Calculated properties

Calculations on TiHf4Sc (Amm2, orthorhombic) (under biaxial strain of +2.4% in the (100) plane, other dimensions fixed) with DFT-PBEsol (remark: without LO-TO splitting) yield a top zone-centre optical mode of 211 cm-1.

With MACE-MPA-0 (machine-learned potential), we obtain for AlB6N4P3 (R3m, rhombohedral) a bulk elastic modulus of 233 GPa.

With hybrid DFT (HSE06), we obtain for BaBO3 (P1) (at 3 GPa) a calculated minimum direct band gap of 5.675 eV.

With DFT-PBEsol, we obtain for ZnCdSeTe (P3m1, trigonal) an enthalpy of formation of -0.45 eV/atom.

Calculations on CoRh5 (P4/mmm, tetragonal) (external pressure of 3 GPa) with DFT (r2SCAN) (remark: doubtful) yield a density of states N(E) averaged over approximately E_F ± 0.4 eV of 1.239 states/eV per atom and a highest zone-center phonon frequency of the computed cell of 249.3 cm-1.

Calculations on chalcopyrite silver indium sulfide (I-42d, tetragonal) ([100], [001] shear strain component = +1.5%) with hybrid DFT (HSE06) (remark: without LO-TO splitting) yield a top zone-centre optical mode of 331 cm-1.

With hybrid DFT (HSE06), we obtain for AlZnIrTi (F-43m, cubic) (-3% strain applied along the [111] axis) a calculated minimum direct band gap of 1.434 eV.

Calculations on CuIn5S4Se4 (P-42m) with DFT-PBEsol (remark: doubtful: the gap is so narrow that the bands may be inverted) yield an average electron effective mass of 0.07 mₑ.

With SevenNet-l3i5 (machine-learned potential), we obtain for Y2SbO2 (I4/mmm, tetragonal) a bulk elastic modulus of 75 GPa.

With hybrid DFT (HSE06), we obtain for ordered LiCl0.5Br0.5 (P-4m2, tetragonal) a cell length a of 4.015 Å, a c lattice constant of 5.650 Å, a density of 2.356 g/cm³, a mean NN distance of 2.426 Å and a mean separation ⟨d⟩ between lithium and its 4 closest neighbors of 2.456 Å.

Calculations on NaAgZnSiTe4 (I-4) with hybrid DFT (HSE06) (remark: without LO-TO splitting) yield a top zone-centre optical mode of 358 cm-1.

Calculations on LaPtGa3 (I4mm) with DFT-PBEsol yield a lowest optical phonon frequency at Γ (imaginary shown as negative) of 64.85 cm-1, a ρ_ab (phonon-limited, 300 K) of 25.93 μΩ-cm, a phonon-limited electrical resistivity ρ_c at 300 K of 35.19 μΩ-cm, an electron-phonon coupling constant λ of 0.508 and an electron mean free path at 300 K of 6.073 nm.